Simulation summary

Formula  Symmetry  expt.  Method  Remark  Calculated band gap [eV]
cubic cesium silver antimony bromide  -  band gap = 1.64 eV (double perovskite, indirect)  r2SCAN+rVV10  -  1.04
K2PbSnBr6  R3  -  HSE06  -  2.63
Yb5Ge4  Pnma  -  r²SCAN  -  0.00
Ag3GeF6  Pnnm  -  HSE06  -  0.00
PaAg7Se6  R3  -  r²SCAN  -  1.04
Rb7DyFe6O34P8  P-1  -  HSE06  4f levels left out  3.72
Bi2In8Ag  C2/m  -  r²SCAN  -  0.00
PmK3Sb2Te6  C2/m  -  HSE06  4f levels left out  1.97
Ag2RbAsO4  I-42m  -  HSE06  -  2.07
AlMgKSb2  C2/m  -  HSE06  -  1.36
InBaSb  Pnma  -  HSE06  -  0.00
CaRbH2F  P4/mmm  -  r²SCAN  -  3.56